LaYO3 (P-3m1), -1% uniaxial strain along [0001] by DFT (PBEsol) → min. optical phonon freq. at Γ (imag. as negative) 74.58 cm-1, isotropic average of the lattice thermal conductivity tensor at 300 K 3.333 W/m·K, lattice thermal conductivity κ$_{⊥}$ (normal to c) at 300 K 3.287 W/m·K, lattice thermal conductivity parallel to c (300 K) 3.423 W/m·K, average κ$_{L}$ at 300 K (isotopically pure) 3.333 W/m·K
Rb3HCl2 (P-3m1) by GAM → min. optical phonon freq. at Γ (imag. as negative) 48.20 cm-1, relative permittivity ε$_{r}$ (electronic contribution, averaged over directions) 2.395, long-wavelength index of refraction (isotropic average) 1.548, birefringence Δn (n$_{e}$ − n$_{o}$) -0.001
monoclinic Pd$_{3}$WS$_{3}$Se$_{2}$ (#8) by DFT (r2SCAN) → min. optical phonon freq. at Γ (imag. as negative) 47.08 cm-1
tetragonal CaCdYZn (#99) by DFT (PBEsol) → min. optical phonon freq. at Γ (imag. as negative) 93.96 cm-1, basal-plane ρ$_{e}$-ph at 300 K 28.03 μΩ-cm, ρ$_{ph}$(300 K) along c 50.75 μΩ-cm, electron-phonon coupling parameter 0.431, electron mean free path at 300 K 4.388 nm
K2VMnF6 (Fm-3m) by hybrid DFT (HSE06) → min. optical phonon freq. at Γ (imag. as negative) -42.57 cm-1
orthorhombic CaMg$_{2}$S$_{3}$ (#71) by DFT (PBEsol) → min. optical phonon freq. at Γ (imag. as negative) 139.5 cm-1, relative permittivity ε$_{r}$ (electronic contribution, averaged over directions) 5.473, isotropic average of the lattice thermal conductivity tensor at 300 K 6.188 W/m·K, average κ$_{L}$ at 300 K (isotopically pure) 6.297 W/m·K, long-wavelength index of refraction (isotropic average) 2.340
perovskite potassium tantalum oxide, uniaxial ε_[111] = +2%, ε$_{⊥}$ = 0 by DFT (r2SCAN) → min. optical phonon freq. at Γ (imag. as negative) -111.8 cm-1
hexagonal ZrNi$_{2}$Ge (#194) by MACE-MPA-0 (machine-learned potential) → min. optical phonon freq. at Γ (imag. as negative) 103.0 cm-1
3R-molybdenum(IV) sulfide (#160), +3.6% [1$\bar{1}$00]/[0001] shear strain by DFT (LDA) → min. optical phonon freq. at Γ (imag. as negative) 289.8 cm-1
cubic dicobalt silicide (#225), +1% biaxial strain parallel to (001) by hybrid DFT (HSE06) → min. optical phonon freq. at Γ (imag. as negative) 273.9 cm-1
rhombohedral Nb$_{2}$AuC (#160) by DFT (PBEsol) → min. optical phonon freq. at Γ (imag. as negative) 93.64 cm-1, basal-plane ρ$_{e}$-ph at 300 K 29.40 μΩ-cm, ρ$_{ph}$(300 K) along c 38.32 μΩ-cm, electron-phonon coupling parameter 0.681, electron mean free path at 300 K 3.290 nm
cubic ScRhNiGa (#216) by DFT (PBEsol) → min. optical phonon freq. at Γ (imag. as negative) 148.0 cm-1
Al2Ga2PAs3 (Pmm2) by DFT (PBEsol) → min. optical phonon freq. at Γ (imag. as negative) 66.45 cm-1
TiTaWPt (F-43m) by DFT (PBEsol) → min. optical phonon freq. at Γ (imag. as negative) 140.4 cm-1, electron-phonon coupling parameter 0.565, electron mean free path at 300 K 3.396 nm
orthorhombic TiNbGaAl (#47), -2% biaxial strain parallel to (100) by DFT (r2SCAN) → min. optical phonon freq. at Γ (imag. as negative) 163.4 cm-1
D019 Fe$_{3}$Ga (#194), +1.6% strain applied along the [0001] axis by DFT (r2SCAN) → min. optical phonon freq. at Γ (imag. as negative) 43.11 cm-1
InGaS2 (P21/m), +2.4% biaxial strain in the (010) plane, other dimensions held by hybrid DFT (HSE06) → min. optical phonon freq. at Γ (imag. as negative) 36.59 cm-1
tetragonal Cs$_{2}$Li$_{4}$Br$_{5}$Cl (#121), P = 0.5 GPa by hybrid DFT (HSE06) → min. optical phonon freq. at Γ (imag. as negative) 45.67 cm-1
tetragonal ordered W$_{0.5}$Mo$_{0.5}$Pt$_{2}$ (#123), +0.8% strain applied along the [001] axis by DFT (r2SCAN) → min. optical phonon freq. at Γ (imag. as negative) 41.85 cm-1
rhombohedral Ga$_{7}$P$_{6}$Sb (#160), in the unit cell of In$_{7}$P$_{6}$Sb by DFT (PBEsol) → min. optical phonon freq. at Γ (imag. as negative) 35.11 cm-1
Sc3GaN4 (Cmmm) by DFT (PBEsol) → min. optical phonon freq. at Γ (imag. as negative) 99.51 cm-1
tetragonal AgZn$_{2}$BO$_{4}$ (#121) by DFT (PBEsol) → min. optical phonon freq. at Γ (imag. as negative) 74.54 cm-1
monoclinic InAl$_{6}$Sb$_{3}$As$_{4}$ (#12), P = 8 GPa by MACE-MPA-0 (machine-learned potential) → min. optical phonon freq. at Γ (imag. as negative) 55.59 cm-1
WC-type zirconium monotelluride, +2.4% biaxial strain parallel to (10$\bar{1}$0) by hybrid DFT (HSE06) → min. optical phonon freq. at Γ (imag. as negative) 187.8 cm-1